Simulation summary

a mean-field microkinetic model on optB88-vdW//rev-vdW-DF2 (worse than guessing on published processes) predicts that thermal ALD of Ru on Ru(0001) using (ethylbenzene)(1,3-cyclohexadiene)Ru(0) followed by O3 (doses: 10 Pa for 2 s then 100 Pa for 10 s, with 5 s purges, PhEt: ethylbenzene, chd: 1,3-cyclohexadiene) (remark: this model missed its lab check; the model has no sink for the precursor's carbon, so any that stays limits growth; self-limited growth) has a net Ru growth per cycle (400 °C) of 2.8 atoms/nm².
a mean-field microkinetic model on RPBE//rev-vdW-DF2 (worse than guessing on published processes) gives thermal ALD of RuSi on Ru/Si-terminated CsCl-type RuSi(110) from Ru(Me-amd)2(CO)2, then Si2H6 (doses: 10 Pa for 2 s then 100 Pa for 10 s, with 5 s purges, Me-amd: N,N'-dimethylacetamidinate) (remark: this model missed its lab check; growth from the precursor alone may be false; the model has no sink for the precursor's carbon, so any that stays limits growth; no growth of RuSi; that may be false, as this functional puts deposition too far uphill) a net Ru growth per cycle (400 °C) of 0.00 atoms/nm² and a net Si growth per cycle (400 °C) of 0.00 atoms/nm².